First-principles data

Task: estimate the PBEsol on HSE06 geometries result for the model's 80 Si atoms bonded to four Si in the Si in a stack of HfO2/SiO2 on Si(001) (model 2) (remark: atoms' shifts narrowly missed their lab check; one small model of the interface; the frozen core made Si's shifts 12% too large in test molecules).
Answer: mean initial-state Si 2p binding-energy shift (relative to the mean line inside the Si) -0.05 eV, lowest initial-state Si 2p binding-energy shift (relative to the mean line inside the Si) -0.47 eV and highest initial-state Si 2p binding-energy shift (relative to the mean line inside the Si) 0.18 eV

Q: What does PBEsol on HSE06 geometries give for the model's 2 Si atoms bonded to three O and one Si in the Si in a stack of SiO2 on (001) silicon under 1.5% in-plane biaxial compression (remark: atoms' shifts narrowly missed their lab check; one small model of the interface; the frozen core made Si's shifts 12% too large in test molecules)?
A: The mean initial-state Si 2p binding-energy shift (relative to the mean line inside the Si) is 1.29 eV, the lowest initial-state Si 2p binding-energy shift (relative to the mean line inside the Si) is 0.90 eV and the highest initial-state Si 2p binding-energy shift (relative to the mean line inside the Si) is 1.68 eV.

Q: What does PBEsol on HSE06 geometries give for the model's 11 Si atoms bonded to three C and one O in the 4H-SiC in a stack of polar-face SiO2/4H-SiC interface model 2 (remark: atoms' shifts narrowly missed their lab check; one small model of the interface; the frozen core made Si's shifts 12% too large in test molecules)?
A: The mean initial-state Si 2p binding-energy shift (relative to the mean line inside the 4H-SiC) is 0.22 eV, the lowest initial-state Si 2p binding-energy shift (relative to the mean line inside the 4H-SiC) is -0.04 eV and the highest initial-state Si 2p binding-energy shift (relative to the mean line inside the 4H-SiC) is 0.50 eV.